Simulation summary

Formula & Symmetry & Method & Bulk modulus B$_{0}$ [GPa] \\
\hline
ZnCd$_{2}$Te$_{3}$ & P3m1, No. 156 & DFT (PBEsol) & 44 \\